Simulation summary

amorphous InGaZnO4, O atom (bonded to 1 In and 2 Ga; 2.73 Å from the defect) at interstitial H (charge -1; as H on metal; nearest metals Ga at 1.6 Å, Zn at 1.8 Å, Zn at 2.9 Å, Zn at 3.2 Å and Zn at 3.3 Å)
functional: DFT-r2SCAN
remark: not checked against measurements; a learned potential made the glass; the structure isn't a minimum in HSE06; usually not the lowest form at this charge; without the cell's charged background, about 0.2 eV higher per unit of positive charge; with the core hole its sign may differ
initial-state chemical shift of the O 1s binding energy from its mean in the defect-free film: -0.32 eV
initial-state O 1s core-level shift (CLS) from the same atom's binding energy in the pristine structure: -0.20 eV